Simulation summary

La2HfTiO7 (Imma) was studied in r²SCAN, where its energy of mixing ΔE_mix (reference states: La2Ti2O7 and La2Hf2O7, both in space group Fd-3m) equals 2.933 meV per atom.

La4HfTi3O14 (R-3m, no. 166) was studied in PW91, where its energy of mixing ΔE_mix (reference states: La2Ti2O7 and La2Hf2O7, both in space group Fd-3m) equals 2.474 meV per atom.